First-principles data

| Formula | Space group | Functional | Remark | Mean electron mass [electron masses] |
|---|---|---|---|---|
| Pb<sub>2</sub>Ba<sub>2</sub>SbSe<sub>2</sub>Br | I4/mmm, tetragonal | optB88-vdW | doubtful: the gap is so narrow that the bands may be inverted | 0.18 |
| Zn<sub>3</sub>Mg<sub>3</sub>GeO<sub>8</sub> | C2/m, monoclinic | GGA-PBEsol | - | 0.27 |
| GaAl5SbAs5 | P3m1 | v2-sregTM | - | 0.14 |
| Sr<sub>5</sub>CaAs<sub>4</sub> | P-3m1, trigonal | LAK | - | 0.55 |
| Ba<sub>3</sub>SSe<sub>2</sub> | Immm, orthorhombic | GGA-PBEsol | doubtful | 0.41 |
| Al<sub>4</sub>In<sub>3</sub>P<sub>7</sub> | R3m, rhombohedral | vdW-DF-C09 | - | 0.35 |
| Ge2Al3GaO8 | P1 | r2SCAN meta-GGA | - | 1.02 |
| calcium thioaluminate (CaAl<sub>2</sub>S<sub>4</sub>) | I422, tetragonal | TASK | - | 0.65 |